With r2SCAN, we obtain for Li2YAlO4 [I-42m] a mass density of 3.942 g/cm^3, a mean nearest-neighbor separation of 1.871 Å, a cell parameter a of 5.043 Å, a cell parameter along the c axis of 6.417 Å and an average Y-site bond length (8 nearest neighbors) of 2.495 Å.
Calculations on K4Ba4As3P [P-43m] with r2SCAN yield a mass density of 3.413 g/cm^3, a mean nearest-neighbor separation of 3.343 Å, a cell parameter a of 7.763 Å, an average distance from P to its 8 nearest neighbors of 3.338 Å and an average distance from As to its 8 nearest neighbors of 3.369 Å.